| crystal | case | method | remark | result |
|---|---|---|---|---|
| interstitial H at the interfaces of Si3N4 on both polar surfaces of Al0.25Ga0.75N | 1.4 Å into the amorphous Si3N4 from interface 1, the metal face, (0001), of Al0.25Ga0.75N against Si3N4, bonded to 1 N at charge +1, bonded to 1 Si at charge -1 | hybrid DFT (HSE06) | one site in one model; one charge is only metastable; the H stays a proton, with its electrons on the stack's own atoms; this method missed its lab check | +1/0 CTL relative to the Al0.25Ga0.75N VBM 3.95 eV; trap depth below the Al0.25Ga0.75N conduction band edge, +1/0 transition -0.23 eV; (+1/0) charge transition level above the VBM of amorphous Si3N4 3.27 eV; depth of the (+1/0) defect level below the conduction band edge of amorphous Si3N4 1.17 eV |
| missing O atom near the interface of an Al2O3 film on Al0.25Ga0.75N(0001) | 4.8 Å into amorphous Al2O3 from interface 1 (Ga face, (0001), of Al0.25Ga0.75N), site bonded to 3 Al | hybrid DFT (HSE06) | one site in one model; a nearby site is lower; a lower state of another sort isn't counted; not converged with the cell's size; a lower structure may be missing; this method missed its lab check | +2/+1 CTL relative to the Al0.25Ga0.75N VBM 2.38 eV; trap depth below the Al0.25Ga0.75N conduction band edge, +2/+1 transition 1.34 eV; (+2/+1) charge transition level above the VBM of amorphous Al2O3 2.98 eV; depth of the (+2/+1) defect level below the conduction band edge of amorphous Al2O3 2.45 eV |